Computed values

alpha-quartz SiO2 (No. 154), (0001) slab, 7.3 Å slab
functional: MACE-MPA-0 (machine-learned potential)
surface energy: 2.20 J/m²
expt.: SiO2 (quartz, P3121): mean surface energy = 0.78 J/m² (powder)